Simulation summary

GGA-PBEsol gives the point defect Fe_Zr in monoclinic ZrO2 (charge -1, 5 unpaired electrons) a distance from Fe to O (the 4th nearest O) of 2.16 Å, a stretching force constant between Fe and O (the 4th nearest O) of -0.7 eV/Å², a distance from Fe to O (the 5th nearest O) of 2.22 Å, a stretching force constant between Fe and O (the 5th nearest O) of -0.9 eV/Å², a distance from Fe to O (the 6th nearest O) of 2.34 Å and a stretching force constant between Fe and O (the 6th nearest O) of -2.3 eV/Å².